| compound | space group | system | theory | remark | result |
|---|---|---|---|---|---|
| α-Al2O3 | R-3c | N on O's site next to a vacancy of O, net spin 1 μB at charge 0 and 0 μB at charge -1 | HSE06 hybrid DFT | such values missed their lab check | energy released on relaxing charge state 0 from the equilibrium geometry of charge state -1 to its own 1.66 eV; SHR in charge state 0, from the geometry of charge state -1 28; effective vibrational energy ħΩ of the charge 0 state along the 0/-1 configuration coordinate 52 meV; energy released on relaxing charge state -1 from the equilibrium geometry of charge state 0 to its own 1.59 eV; SHR in charge state -1, from the geometry of charge state 0 27; effective vibrational energy ħΩ of the charge -1 state along the 0/-1 configuration coordinate 51 meV |
| a-InGaZnO (In:Ga:Zn = 5:1:3) | - | O atom (bonded to 2 In and 2 Zn; 2.84 Å from the defect) at an O vacancy holding two H (charge +2; as one H on metal and a hydroxyl; the missing O was bonded to 2 In, 1 Ga and 1 Zn; nearest metals In at 2.2 Å, Zn at 2.2 Å, In at 2.3 Å, Ga at 2.3 Å and In at 3.4 Å) | HSE06 on r2SCAN geometries | such values missed their lab check; a learned potential made the glass; the sign means little, as η is near 1 | ¹⁷O quadrupolar coupling constant C_Q -2.60 MHz |
| gas-phase dissociative ionization e⁻ + BMe3(PMe3) → BMe3⁺ + PMe3 + 2 e⁻ | - | - | ωB97M-V//ωB97X-D3(BJ) | not checked against measurements | 0 K thermochemical threshold energy 10.45 eV |
| wurtzite GaN | No. 186 | Mn-Sc pair (MnGa–ScGa), charge +2, spin 1, about Cs symmetry, nucleus: Sc with 4 N at 2.04 to 2.14 Å, part of the defect, 3.18 Å from the atom with the most spin | HSE06 hybrid DFT | not checked against measurements | ⁴⁵Sc quadrupolar coupling constant CQ -10.7 MHz; quadrupole asymmetry parameter 0.55 |
| interstitial N atom in the vicinity of the a-HfO2/a-InGaZn4O7 interface | - | 0.6 Å into the amorphous HfO2 from interface 2, bonded to 3 O at charge +5, bonded to 1 Hf + 1 In + 1 O + 1 Zn at charge -1 | HSE06 hybrid DFT | one site in one model; includes a wider rearrangement of the stack; not converged with the cell's size; its depth differs with its charge; this method missed its lab check | thermodynamic transition level ε(+5/+4) relative to the valence band maximum of amorphous InGaZn4O7 1.22 eV; EC − Et (+5/+4, a-InGaZn4O7) 1.25 eV; thermodynamic transition level ε(+5/+4) relative to the valence band maximum of amorphous HfO2 1.22 eV; EC − Et (+5/+4, a-HfO2) 4.33 eV; thermodynamic transition level ε(+4/+3) relative to the valence band maximum of amorphous InGaZn4O7 1.46 eV; EC − Et (+4/+3, a-InGaZn4O7) 1.01 eV |
| diamond cubic Si | - | S-Se pair (SSi–SeSi), charge +1, spin 1/2, about C3v symmetry, nucleus: Si with 1 S at 2.29 Å and 3 Si at 2.33 to 2.36 Å, with the most spin, mean of 3 alike | DD-PBE0 on HSE06 geometries | probably depends on the cell's size; sensitive to the k-mesh; the isotropic part lacks core polarization | ²⁹Si isotropic hf coupling (Axx + Ayy + Azz)/3 -15.4 MHz; axial component b of the ²⁹Si hyperfine tensor (A∥ = a + 2b) -5.54 MHz |
| hydroxylated MgO(111), with 13.1 bridging OH per nm² | - | recoil ejection of Mg from the surface, kick along the outward normal to the Mg atom, which has 6 Mg-O bonds to the surface and lies 2.02 Å below the highest atom, 0.91 nm² cell at 0 K, one trajectory after a recoil of 22.13 eV | r2SCAN molecular dynamics | - | Mg rise (t = 85.83 fs) 6.52 Å |
| amorphous indium gallium oxide with an atomic In:Ga ratio of 1:5 | - | O atom (bonded to 3 Ga at 1.88 to 1.92 Å), defect-free, quenched sample 7 | r2SCAN with semicore states | such values missed their lab check; a learned potential made the glass | ¹⁷O quadrupolar coupling constant C_Q 3.58 MHz |
| wurtzite InN | No. 186 | substitutional B impurity at the In site (BIn), charge +1, 1 unpaired electron, B relaxed off the site | PBEsol (partly with r2SCAN force constants) + T-matrix | not checked against measurements; the defect's scattering is probably a little low; a charged defect's resonance can depend on the cell's size; leaves out scattering by the defect's spin or reorientation; from a small supercell, whose images affect the defect strongly; the host's gap nearly or wholly closes in this functional; sensitive to a small gap between the defect's levels | lowest phonon scattering resonance frequency (sharp or broad) from phase-shift analysis 4.5 THz |
| Sc2O3 (amorphous) | - | reaction Sc-O + HF → Sc-F + H-O of one molecule with one Sc-O bond, at one 2.18 Å bond picked for a low transition state, with the attacked Sc bonded to 7 O, and the leaving O to 4 Sc at angles of 98°, 104° and 143° to the bond, in the product | r2SCAN+rVV10 | a learned potential made the glass; other bonds change too; the molecule falls apart with no barrier; the attacked bond doesn't fully break | Sc–O distance (attacked atom to leaving atom) 2.48 Å; r(Sc_attacked–F_molecule) 2.26 Å; interatomic distance between the reacting molecule's F and the migrating H 2.30 Å; interatomic distance between the departing O and the migrating H 1.03 Å |
| Ga-on-Si substitution near the SiO2/polar Al0.25Ga0.75N interfaces | - | 1.2 Å into the amorphous SiO2 from interface 2, the N face, (000-1), of Al0.25Ga0.75N against SiO2, at a site bonded to 1 N + 3 O | HSE06 hybrid DFT | one site in one model; shallow levels aren't counted; includes a wider rearrangement of the stack | equilibrium trap charge state with the Fermi level at Ev of Al0.25Ga0.75N 1 e; thermodynamically stable charge state at EF = E_CBM in Al0.25Ga0.75N -1 e |
| H–I bond scission in adsorbed HI to give adatoms on chlorine-precovered Ir(111) (7.8 Cl atoms/nm²) | - | 1.03 nm² cell | r2SCAN+rVV10//rev-vdW-DF2 | the same calculation in rev-vdW-DF2 missed its lab check on clean surfaces' barriers; the layer rearranges into a higher form than its reference, and a lower one may exist; the search may have missed a lower arrangement of the layer | activation barrier relative to the adsorbed reactant 0.31 eV; activation barrier for the back reaction starting from separately adsorbed products 1.10 eV |
| HfO2:(Sr,W) in the polar Pca2₁ phase, on 6.25% and 6.25% of cation sites respectively | - | stress-free, one quasi-random Hf28Sr2W2O64 cell, uniform polarization reversal with oxygen crossing the cation planes, through Pbcm | r2SCAN+rVV10 | - | average anion displacement during polarization switching, measured against the cations 0.709 Å; effective charge of an anion over its travel -2.03 e |
| TiSi2 | Fddd | free-standing 1.24 nm thick (111) film, with a the shortest axis and c the longest, 20 atomic layers, both faces Si-terminated and cut 0.28 Å above the next Si layer, with 4.4 F atoms/nm² adsorbed in an ordered layer on the top face, 300 K, current along [10-1] | RPBE on rescaled r2SCAN geometries | not checked against measurements | ballistic conductance per unit width G/W 5.99 G₀/nm; specific ballistic conductance Gb/A 0.371 ×10¹⁵ S/m²; ballistic conductance per unit area relative to bulk 0.644; conductivity ratio σ/σ_bulk assuming equal, constant relaxation times 0.319 |
| rutile GeO2 | P42/mnm | Y on Ge's site, charge +1, spin 1, about C2v symmetry, nucleus: O with 3 Ge at 1.88 to 1.92 Å, 2.59 Å from the atom with the most spin, mean of 4 alike | HSE06 hybrid DFT | - | net p-electron spin within the atom's projector augmented-wave sphere 0.036 electrons |
| dissociation of adsorbed Si2H6 into adsorbed SiH3SiH2 and H on F-covered, Si-terminated tetragonal MoSi2(112) (16.9 F nm⁻²) | - | 1.24 nm² cell | RPBE//rev-vdW-DF2 | the surface itself rearranges; the layer has a lower arrangement that the search missed; the layer rearranges into a higher form than its reference, and a lower one may exist; may include a further rebuilding of the surface; the reactant is unbound in this method, so this means little | activation barrier relative to the adsorbed reactant 1.90 eV |